BaGaAlTe4 (P4/nbm) by DFT-r2SCAN => theoretical min. direct gap 1.429 eV
orthorhombic CsGaBr4 (Pnma), (100) slab, slab thickness = 12.2 Å by DFT-HSE06 => theoretical min. direct gap 4.871 eV
rhombohedral MgZn4S3Te2 (R3m), (11-20) slab, slab thickness = 4.0 Å by DFT-PBEsol => theoretical min. direct gap 2.871 eV
Rb4GaI5 (I4), (110) surface, 15.9 Å film by DFT-HSE06 => theoretical min. direct gap 4.039 eV